Computed values

According to Boltzmann equation in PET-MAD, on a structure that the potential relaxed and DFT didn't, CuGeAsTe (R3m) (temperature: 300) (remark: without scattering by electrons; metallic, and in good metals electrons carry most of the heat; the lattice part leaves out scattering by electrons, so may be too high) has a lattice thermal conductivity along b at 300 K by the Boltzmann equation in a learned potential of 13.40 W/(m K) and a lattice thermal conductivity along c at 300 K by the Boltzmann equation in a learned potential of 11.65 W/(m K).
At the Boltzmann equation in PET-MAD, on a structure that the potential relaxed and DFT didn't level, Ge3Te4 (R-3m) (temperature: 300) (remark: without scattering by electrons; metallic, and in good metals electrons carry most of the heat; the lattice part leaves out scattering by electrons, so may be too high) shows a lattice thermal conductivity along b at 300 K by the Boltzmann equation in a learned potential of 3.03 W/(m K) and a lattice thermal conductivity along c at 300 K by the Boltzmann equation in a learned potential of 0.50 W/(m K).
According to Boltzmann equation in PET-MAD, on a structure that the potential relaxed and DFT didn't, Sc2GeSe (I4_1/amd) (temperature: 300) (remark: without scattering by electrons; metallic, and in good metals electrons carry most of the heat; the lattice part leaves out scattering by electrons, so may be too high) has a lattice thermal conductivity along b at 300 K by the Boltzmann equation in a learned potential of 16.27 W/(m K) and a lattice thermal conductivity along c at 300 K by the Boltzmann equation in a learned potential of 7.56 W/(m K).
According to Boltzmann equation in PET-OMat, on a structure that the potential relaxed and DFT didn't, CuNiV4O12 (C2) (temperature: 300) (remark: without scattering by spins) has a lattice thermal conductivity along b at 300 K by the Boltzmann equation in a learned potential of 2.12 W/(m K) and a lattice thermal conductivity along c at 300 K by the Boltzmann equation in a learned potential of 2.58 W/(m K).
At the Boltzmann equation in PET-OMat, on a structure that the potential relaxed and DFT didn't level, CoMgF6 (R-3) (temperature: 300) (remark: without scattering by spins) shows a lattice thermal conductivity along b at 300 K by the Boltzmann equation in a learned potential of 4.64 W/(m K) and a lattice thermal conductivity along c at 300 K by the Boltzmann equation in a learned potential of 6.18 W/(m K).
At the Boltzmann equation in PET-OMat, on a structure that the potential relaxed and DFT didn't level, Cu11V6O26 (P-1) (temperature: 300) (remark: without scattering by spins) shows a lattice thermal conductivity along b at 300 K by the Boltzmann equation in a learned potential of 1.14 W/(m K) and a lattice thermal conductivity along c at 300 K by the Boltzmann equation in a learned potential of 1.75 W/(m K).
According to Boltzmann equation in PET-MAD, on a structure that the potential relaxed and DFT didn't, Sn5Te6 (C2/m) (temperature: 300) (remark: without scattering by electrons; metallic, and in good metals electrons carry most of the heat; the lattice part leaves out scattering by electrons, so may be too high) has a lattice thermal conductivity along b at 300 K by the Boltzmann equation in a learned potential of 1.08 W/(m K) and a lattice thermal conductivity along c at 300 K by the Boltzmann equation in a learned potential of 1.41 W/(m K).
According to Boltzmann equation in PET-OMat, on a structure that the potential relaxed and DFT didn't, CoAgF6 (P-1) (temperature: 300) (remark: without scattering by spins) has a lattice thermal conductivity along b at 300 K by the Boltzmann equation in a learned potential of 2.12 W/(m K) and a lattice thermal conductivity along c at 300 K by the Boltzmann equation in a learned potential of 4.03 W/(m K).
At the Boltzmann equation in PET-OMat, on a structure that the potential relaxed and DFT didn't level, Cu5O2(AsO4)2 (P-1) (temperature: 300) (remark: without scattering by spins) shows a lattice thermal conductivity along b at 300 K by the Boltzmann equation in a learned potential of 2.64 W/(m K) and a lattice thermal conductivity along c at 300 K by the Boltzmann equation in a learned potential of 2.44 W/(m K).
At the Boltzmann equation in PET-OMat, on a structure that the potential relaxed and DFT didn't level, calcite-type VBO3 (temperature: 300, grain: 50) (remark: without scattering by spins) shows a lattice thermal conductivity along b at 300 K by the Boltzmann equation in a learned potential of 31.75 W/(m K), a lattice thermal conductivity along c at 300 K by the Boltzmann equation in a learned potential of 29.32 W/(m K) and a mean lattice thermal conductivity in grains of 50 nm at 300 K by the Boltzmann equation in a learned potential of 16.46 W/(m K).
At the Boltzmann equation in PET-OMat, on a structure that the potential relaxed and DFT didn't level, SnMnZnO4 (P4_122) (temperature: 300) (remark: without scattering by spins) shows a lattice thermal conductivity along b at 300 K by the Boltzmann equation in a learned potential of 9.32 W/(m K) and a lattice thermal conductivity along c at 300 K by the Boltzmann equation in a learned potential of 10.41 W/(m K).
At the Boltzmann equation in PET-OMat, on a structure that the potential relaxed and DFT didn't level, wolframite-type MoMnO4 (temperature: 300, grain: 20) (remark: without scattering by spins) shows a lattice thermal conductivity along b at 300 K by the Boltzmann equation in a learned potential of 2.43 W/(m K), a lattice thermal conductivity along c at 300 K by the Boltzmann equation in a learned potential of 6.00 W/(m K) and a mean lattice thermal conductivity in grains of 20 nm at 300 K by the Boltzmann equation in a learned potential of 2.53 W/(m K).
At the Boltzmann equation in PET-OMat, on a structure that the potential relaxed and DFT didn't level, Cr2BeO4 (Pnma) (temperature: 300) (remark: without scattering by spins) shows a lattice thermal conductivity along b at 300 K by the Boltzmann equation in a learned potential of 48.74 W/(m K) and a lattice thermal conductivity along c at 300 K by the Boltzmann equation in a learned potential of 47.73 W/(m K).
According to Boltzmann equation in PET-OMat, on a structure that the potential relaxed and DFT didn't, Mn3Ni2O8 (C2/m) (temperature: 300) (remark: without scattering by spins) has a lattice thermal conductivity along b at 300 K by the Boltzmann equation in a learned potential of 25.99 W/(m K) and a lattice thermal conductivity along c at 300 K by the Boltzmann equation in a learned potential of 24.49 W/(m K).
At the Boltzmann equation in PET-OMat, on a structure that the potential relaxed and DFT didn't level, NpAgCsS3 (Cmcm) (temperature: 300) (remark: without scattering by spins) shows a lattice thermal conductivity along b at 300 K by the Boltzmann equation in a learned potential of 0.47 W/(m K) and a lattice thermal conductivity along c at 300 K by the Boltzmann equation in a learned potential of 1.78 W/(m K).
At the Boltzmann equation in PET-MAD, on a structure that the potential relaxed and DFT didn't level, In3AgAs2Te2 (P-4m2) (temperature: 300) (remark: without scattering by electrons) shows a lattice thermal conductivity along b at 300 K by the Boltzmann equation in a learned potential of 2.95 W/(m K) and a lattice thermal conductivity along c at 300 K by the Boltzmann equation in a learned potential of 1.97 W/(m K).
According to Boltzmann equation in PET-MAD, on a structure that the potential relaxed and DFT didn't, Cu2CdSnSe3S (Cm) (temperature: 300) (remark: without scattering by electrons) has a lattice thermal conductivity along b at 300 K by the Boltzmann equation in a learned potential of 4.37 W/(m K) and a lattice thermal conductivity along c at 300 K by the Boltzmann equation in a learned potential of 4.66 W/(m K).
At the Boltzmann equation in PET-OMat, on a structure that the potential relaxed and DFT didn't level, Fe8Co3ZnO16 (P-4m2) (temperature: 300) (remark: without scattering by spins) shows a lattice thermal conductivity along b at 300 K by the Boltzmann equation in a learned potential of 18.58 W/(m K) and a lattice thermal conductivity along c at 300 K by the Boltzmann equation in a learned potential of 20.93 W/(m K).
At the Boltzmann equation in PET-MAD, on a structure that the potential relaxed and DFT didn't level, V8O (P42/mnm) (temperature: 300) (remark: without scattering by electrons; metallic, and in good metals electrons carry most of the heat; the lattice part leaves out scattering by electrons, so may be too high) shows a lattice thermal conductivity along b at 300 K by the Boltzmann equation in a learned potential of 20.87 W/(m K) and a lattice thermal conductivity along c at 300 K by the Boltzmann equation in a learned potential of 32.23 W/(m K).
At the Boltzmann equation in PET-OMat, on a structure that the potential relaxed and DFT didn't level, GdSbTe3 (R3m) (temperature: 300) (remark: without scattering by spins) shows a lattice thermal conductivity along b at 300 K by the Boltzmann equation in a learned potential of 2.60 W/(m K) and a lattice thermal conductivity along c at 300 K by the Boltzmann equation in a learned potential of 0.53 W/(m K).
At the Boltzmann equation in PET-OMat, on a structure that the potential relaxed and DFT didn't level, TiCrSbO6 (P4_2nm) (temperature: 300, grain: 50) (remark: without scattering by spins) shows a lattice thermal conductivity along b at 300 K by the Boltzmann equation in a learned potential of 14.46 W/(m K), a lattice thermal conductivity along c at 300 K by the Boltzmann equation in a learned potential of 16.16 W/(m K) and a mean lattice thermal conductivity in grains of 50 nm at 300 K by the Boltzmann equation in a learned potential of 7.14 W/(m K).
According to Boltzmann equation in PET-OMat, on a structure that the potential relaxed and DFT didn't, CuCrSbO6 (P42nm) (temperature: 300) (remark: without scattering by spins) has a lattice thermal conductivity along b at 300 K by the Boltzmann equation in a learned potential of 11.20 W/(m K) and a lattice thermal conductivity along c at 300 K by the Boltzmann equation in a learned potential of 12.43 W/(m K).
At the Boltzmann equation in PET-OMat, on a structure that the potential relaxed and DFT didn't level, SnNd2Te (I4_1/amd) (temperature: 300) (remark: without scattering by electrons; metallic, and in good metals electrons carry most of the heat; the lattice part leaves out scattering by electrons, so may be too high) shows a lattice thermal conductivity along b at 300 K by the Boltzmann equation in a learned potential of 19.65 W/(m K) and a lattice thermal conductivity along c at 300 K by the Boltzmann equation in a learned potential of 13.95 W/(m K).